Compound & Space group & System & Method & Remark & Density of states within about 0.4 eV of the Fermi energy [states/eV per atom] \\
\hline
Mo1 S3 Se7 Ta4 & Cm, no. 8 & Sb substituting for S (site 1 of 3), 1 out of 9 & r²SCAN+SOC & - & 0.494 \\
Cu3 Sb1 Se4 & P-43m, no. 215 & I substituting for Se, 1 out of 16 & r²SCAN & - & 0.417 \\
Ca5Mg & P-62m & neutral Ca vacancy (next to 10 Ca and 2 Mg), 36-atom cell & HSE12 & - & 0.754 \\
Hf4Co7Ge6 & Im-3m & W substituting for Hf, 1 in 8 & HISS & doubtful: the cells may be in different spin or electronic states, so their differences needn't come from the stated change & 0.203 \\